{"compound": "gas-phase dissociative ionization e⁻ + PbMe2 → PbMe⁺ + CH3 + 2 e⁻", "method": "ωB97M-V//ωB97X-D3(BJ)", "remark": "not checked against measurements", "minimum energy thermochemically required for the reaction at 0 K [eV]": 8.62}
{"compound": "amorphous HfO2 film surface with an areal OH density of 6.7/nm²", "system": "bis(cyclopentadienyl)dimethylhafnium adsorbed on a full inhibitor layer of bis(dimethylamino)dimethylsilane (bound by SiMe2(NMe2)2 + H* → SiC4H12N* + C2H7N; 1.7 per nm²), 1.19 nm² cell", "method": "r2SCAN+rVV10", "remark": "not checked against measurements; one patch of a glass that a learned potential made", "adsorption energy of the intact molecule, negative when bound [eV]": -0.62}
{"compound": "gaseous Rh(NMe2)2", "system": "name: bis(dimethylamido)rhodium", "method": "ωB97M-V without VV10//ωB97X-D3(BJ)", "remark": "not checked against measurements", "mean static electronic polarisability [Å3]": 18.8}
{"compound": "hcp Ti", "system": "Ti-vacancy-assisted migration of Ti-site Re, path: the lowest for long-range travel within one plane", "method": "DFT-r2SCAN", "migration barrier Em [eV]": 0.82}
{"compound": "substitutional Si at a top-layer Al site of the Al-terminated NiAl(100) surface", "method": "r2SCAN+rVV10 on rescaled rev-vdW-DF2 geometries", "remark": "the same calculation in rev-vdW-DF2 missed its lab check on pure metals", "segregation energy ΔE_seg referenced to a like site 5.7 Å beneath the surface (negative values favour this site) [eV]": -0.01}
{"compound": "bare Mo(110)", "system": "reaction NH2* → NH* + H* (ligand's decomposition on a metal; following NH3 → NH2* + H), 1.12 nm² cell", "method": "r2SCAN+rVV10", "net charge of the reacting N atom from Bader analysis of the transition state [e]": -1.31, "net charge of the reacting H atom from Bader analysis of the transition state [e]": 0.04}
{"compound": "surface formed by adsorbing 14.2 Br per nm² on clean NiSi(010) (Miller indices in the Pnma cell whose shortest axis is b)", "system": "1.13 nm² cell", "method": "rev-vdW-DF2//r2SCAN+rVV10", "remark": "a rebuilt layer, which a real surface needn't reach; the starting surface has a lower form", "work function [eV]": 5.75, "change in surface work function compared with the surface before modification [eV]": 0.88}
{"compound": "the gas-phase dissociation B(allyl)Me2 → B(allyl)Me + CH3", "method": "ωB97M-V//ωB97X-D3(BJ)", "remark": "not checked against measurements", "D_0 [eV]": 3.65}
{"compound": "amorphous InGaZnO4", "system": "O atom (neighbours Zn at 1.97 Å (which has 3 O), Ga at 1.98 Å (5 O), Ga at 2.02 Å (5 O), In at 2.07 Å (5 O); 2.6 Å from the defect) at an O vacancy (charge +1; the missing O was bonded to 3 In and 1 Zn; nearest metals Zn at 1.8 Å, In at 2.2 Å, In at 2.4 Å, In at 2.5 Å and Zn at 3.0 Å)", "method": "LAK on r2SCAN geometries", "remark": "a learned potential made the glass; this form is never the stable one in HSE06", "Ns↑ − Ns↓ in the atom's PAW sphere [electrons]": 0.005, "on-site p spin magnetisation within the PAW radius [electrons]": 0.042}
{"compound": "aqueous-phase Si-N cleavage by HF + H3PO4 in SiF3-NHSiH3 (SiN cluster model)", "system": "3 further explicit waters, etchant at 1 mol/L, its parts already together, associative path", "method": "LC-ωPBE-D3(BJ)/SMD//B3LYP-D4", "remark": "this method missed its lab check; rough, as its top isn't a saddle; ωB97M-V's Si-N barriers are far below those from measured etch rates", "Gibbs energy of activation at 25 °C taken as the largest increase from the reactants or any preceding minimum on or off the reaction path [kJ mol⁻¹]": 58.9, "log10 of the Eyring rate constant per bond (s⁻¹) at 25 °C and 1 M preassociated etchant": 2.5}
{"compound": "pair of neutral Se and W atoms in vacuum", "system": "lowest electronic state found, relative to the separate atoms", "method": "scalar-relativistic LDA", "remark": "not checked against measurements", "pair potential V(r) at r = 0.8 Å [eV]": 501.3, "pair potential V(r) at r = 0.9 Å [eV]": 306.2}
{"compound": "V8C7", "space_group": "P4332", "method": "rev-vdW-DF2", "remark": "not checked against measurements", "ΔHf(298 K), harmonic approximation [eV per atom]": -0.632}
{"compound": "gaseous ReO3(OH)", "system": "name: hydroxotrioxorhenium", "method": "ωB97M-V without VV10//ωB97X-D3(BJ)", "remark": "not checked against measurements", "mean static electronic polarisability [Å3]": 7.39}
{"compound": "carbon-depositing step CNH2* → NH2* + C* on mixed hafnium/nitrogen-terminated HfN(100)", "method": "rev-vdW-DF2", "remark": "not checked against measurements; the program warned about an electronic state", "surface reaction energy ΔE, each adsorbate in its own cell [eV]": -0.83}
{"compound": "tungsten cluster (6 atoms) on SiO2 (α-cristobalite, (101) surface, 4.9 NH2 per nm²)", "system": "lowest heaped or upright form", "method": "r2SCAN+rVV10", "remark": "may include a change of the surface itself; the program warned about an electronic state; the surface is metastable, as it has a lower form", "shortest intracluster W–W distance [Å]": 2.38, "nearest-neighbor distance to a surface N atom [Å]": 2.30, "net atomic charge summed over the cluster, Bader method [e]": 0.02, "cluster net spin magnetic moment from Hirshfeld analysis [μB]": 1.8, "adhesion energy of the cluster to the support, without cluster relaxation energy (positive = attractive) [eV]": 3.85}
{"compound": "otherwise H-terminated Si(001)-(2×1)", "system": "reaction Ge2H6(g) → GeH3* + GeH3* (dissociative adsorption; GeH3 goes to the Ge atom and GeH3 to the Si atom) at neighbouring atoms of two dimers in one row (bare Si and bare Ge), 2.36 nm² cell", "method": "rev-vdW-DF2//r2SCAN+rVV10", "remark": "r2SCAN+rVV10 missed its lab check on barriers", "activation barrier relative to the adsorbed state [eV]": 0.58, "saddle-point energy relative to the separated reactants [eV]": -0.14, "reverse reaction barrier [eV]": 2.37}